According to rSCAN, NaScSe2 in R-3m has a conduction-band effective mass of 0.65 mₑ. According to GGA-PBEsol, B3P2N in Imm2 has a conduction-band effective mass of 0.39 mₑ. According to r2SCAN meta-GGA, Sr2ZnP2 in I4/mmm has a conduction-band effective mass of 0.46 mₑ. At the GGA-PBEsol level, BeSO4 in I-4 (under biaxial strain of -2.4% in the (001) plane) shows a conduction-band effective mass of 0.61 mₑ. At the GLLB-SC level, CsCaH3 in Pm-3m shows a conduction-band effective mass of 0.48 mₑ. According to PBEsol+D3, beta-cristobalite-type GeO2 in I-42d has a conduction-band effective mass of 0.56 mₑ. According to PBE+D3, zinc-blende MgTe has a conduction-band effective mass of 0.18 mₑ. According to WC, rhombohedral KNbO3 in R3m (4 GPa) has a conduction-band effective mass of 0.55 mₑ.